First-principles data

1. SrCaFeNbO6 in F-43m: DFT (r2SCAN) mean spins with what they induce (Fe) 4.94 μB
2. LaMnO4 in P21/c: r2SCAN+U mean spins with what they induce (Mn) 2 μB
3. F6NiPb in R-3: r2SCAN+U mean spins with what they induce (Ni) 2 μB
4. CuLu2O4 in I4/mmm: DFT (r2SCAN) mean spins with what they induce (Cu) 0.58 μB
5. NaNiO8Tc2 in C2/m: DFT (r2SCAN) mean spins with what they induce (Ni) 1 μB
6. ScTi in Pbcm: DFT (r2SCAN) (remark: With all its spins parallel, the crystal lies 20 meV per spin above this order in r2SCAN, which is far less than in the model. So its spins don't follow the model, and none of these values can be relied on) mean spins with what they induce (Ti) 0.49 μB
7. KTl2OsBr8 in P2/m: r2SCAN+rVV10 mean spins with what they induce (Os) 2.5 μB
8. LiEu2(CN2)I3 in Fd-3m: r2SCAN+U mean spins with what they induce (Eu) 6.98 μB
9. C8H18MnN16O6 in P-1: r2SCAN+rVV10 mean spins with what they induce (Mn) 5 μB
10. La3MoO7 in Cmcm: r2SCAN+U mean spins with what they induce (Mo) 1 μB
11. Br2Cl4TcTl2 in I4/mmm: r2SCAN+rVV10 mean spins with what they induce (Tc) 3 μB
12. NiMn2O4 in Fdd2: DFT (r2SCAN) mean spins with what they induce (Ni) 1.9 μB, mean spins with what they induce (Mn) 3.88 μB
13. Ba2CrO6Y in Fm-3m: r2SCAN+U mean spins with what they induce (Cr) 1 μB
14. Ca2LaMoO6 in P-1: r2SCAN+U mean spins with what they induce (Mo) 1 μB
15. cubic B7Cr3IO13 boracite: r2SCAN+U mean spins with what they induce (Cr) 4 μB
16. IrK3O6Rb2 in C2/m: DFT (r2SCAN) mean spins with what they induce (Ir) 2 μB
17. ZrMnSi in P-62m: DFT (r2SCAN) mean spins with what they induce (Mn) 2.67 μB
18. CuMgZr in P-62m: DFT (r2SCAN) mean spins with what they induce (Zr) 0.55 μB
19. O6RhRuTa in P42nm: DFT (r2SCAN) mean spins with what they induce (Ru) 1.82 μB
20. V2Fe3Zn in P4/mmm: DFT (r2SCAN) mean spins with what they induce (V) 1.52 μB
21. V6NiAu in Pm-3: DFT (r2SCAN) (remark: With all its spins parallel, the crystal lies 15 meV per spin above this order in r2SCAN, which is far less than in the model. So its spins don't follow the model, and none of these values can be relied on) mean spins with what they induce (V) 1.09 μB
22. Cr2MoO6Si in P1: r2SCAN+U mean spins with what they induce (Mo) 3 μB
23. Cu2GaLaO7Sr2 in Ima2: DFT (r2SCAN) mean spins with what they induce (Cu) 0.63 μB
24. BrCeCu6O8 in Fm-3m: DFT (r2SCAN) mean spins with what they induce (Cu) 0.65 μB
25. AgBaCrSe3 in P21/m: DFT (r2SCAN) mean spins with what they induce (Cr) 3 μB
26. spinel CdCr2S4 in Fd-3m: DFT (r2SCAN) mean spins with what they induce (Cr) 3 μB
27. AgCl8K3Mn2 in P-3m1: r2SCAN+U+rVV10 mean spins with what they induce (Mn) 5 μB
28. O6SeSrV in P-31c: DFT (r2SCAN) mean spins with what they induce (V) 1 μB
29. Pd2RhO6 in P42/mnm: DFT (r2SCAN) mean spins with what they induce (Rh) 1.62 μB
30. NbCrMn4 in F-43m: DFT (r2SCAN) mean spins with what they induce (Cr) 3.23 μB, mean spins with what they induce (Mn) 2.5 μB
31. AgF6FeZn in P-31c: r2SCAN+U mean spins with what they induce (Fe) 5 μB
32. cubic double perovskite Ba2O6OsSc: DFT (r2SCAN) mean spins with what they induce (Os) 2.82 μB